According to RPBE, Nb segregated at the Σ3 (112)[1-10] symmetric tilt grain boundary in fcc Ir (A = 0.72 nm² per solute) (remark: only its sign in r2SCAN was checked against measurements) has a free-surface minus interface segregation energy per solute atom (Rice-Wang, negative = embrittling), with the solute at its as-cleaved surface site of 0.04 eV.